Calculated properties

1. CsRb2Ag3As2 (R-3m): PET-MAD-S 1.6+D3(BJ) (machine-learned potential) single-crystal elastic constant C44 14.11 GPa, highest Γ-point phonon frequency of the simulation cell 233.9 cm⁻¹, Cs3Ag3As2–Rb3Ag3As2 mixing energy (R-3m endmembers as reference) -15.40 meV atom⁻¹, ν (Hill average) 0.306, isotropic aggregate V_P 2.735 km/s, transverse sound velocity v_t of the polycrystalline aggregate 1.447 km/s
2. tetragonal V-Mo-Rh compound V5Mo4Rh (#123): MACE-MPA-0 (machine-learned potential) single-crystal elastic constant C44 44.67 GPa, ν (Hill average) 0.379, isotropic aggregate V_P 6.381 km/s, transverse sound velocity v_t of the polycrystalline aggregate 2.821 km/s, elastic Debye temperature θ_D 389.2 K
3. tetragonal Sc-Zn-Al compound Sc2ZnAl2 (#127): PET-OMat-S (machine-learned potential) single-crystal elastic constant C44 71.95 GPa, ν (Hill average) 0.231, isotropic aggregate V_P 6.318 km/s, transverse sound velocity v_t of the polycrystalline aggregate 3.735 km/s, elastic Debye temperature θ_D 459.0 K
4. YPt2Ga (P63/mmc): SevenNet-l3i5 (machine-learned potential) single-crystal elastic constant C44 38.07 GPa, ν (Hill average) 0.389, isotropic aggregate V_P 3.659 km/s, transverse sound velocity v_t of the polycrystalline aggregate 1.559 km/s, elastic Debye temperature θ_D 196.3 K